Calculated properties

With r²SCAN, we obtain for the (010) surface of LuNiO3 (space group P21/c) (2 O termination above Lu, from the bulk band edges) a conduction band minimum below the vacuum level of 5.45 eV.
With r2SCAN+rVV10 with HSE06 band edges, we obtain for a Va_Ge center in Ba2GeP2 (space group P21/c) (in the growth environment that most promotes this defect) an energy of formation for net charge +2 with the electron chemical potential at the VBM of 0.11 eV, an energy of formation for net charge +1 with the electron chemical potential at the VBM of 0.58 eV, an energy of formation for net charge 0 with the electron chemical potential at the VBM of 1.11 eV, an energy of formation for net charge -1 with the electron chemical potential at the VBM of 1.90 eV, an energy of formation for net charge -2 with the electron chemical potential at the VBM of 3.03 eV and an energy of formation for net charge -3 with the electron chemical potential at the VBM of 4.11 eV.
With r²SCAN, we obtain for the (001) surface of Ag6BiF12 (space group P-1) (Ag termination above F and AgF) a direction-averaged surface stress (tensile positive) of -0.3 N/m.
With r2SCAN with HSE06 band edges, we obtain for F on Se's site in RuSe2 (space group Pa-3) a (+1/0) donor level above the valence band of 1.02 eV and a (+1/0) donor level below the conduction band of 0.24 eV.
Calculations on a N_O center in TiGeO4 (space group P21/c) (4e site, x = 0.35, y = 0.7, z = 0.66, in the growth limit that most favours the defect) with r2SCAN with HSE06 band edges yield an energy of formation for net charge +1 with the electron chemical potential at the VBM of 2.52 eV, an energy of formation for net charge 0 with the electron chemical potential at the VBM of 2.73 eV and an energy of formation for net charge -1 with the electron chemical potential at the VBM of 4.46 eV.
Calculations on the (001) surface of PrCo2B2C (space group I4/mmm) (B termination above 2 Co) with r²SCAN yield a WF of 5.47 eV.
With PBE0, we obtain for the Va_O-Va_O associate in corundum (Al2O3) (remark: v_O–v_O(-4) may not be converged; the host may rearrange around v_O–v_O(-4)) a (-2/-4) transition level above the valence band of 8.48 eV.
With r2SCAN with HSE06 band edges, we obtain for interstitial H in SrTiSiO5 (space group C2/c) (remark: further charges may be stable) an emission linewidth at 300 K for hole capture by the 0 charge state of 0.73 eV.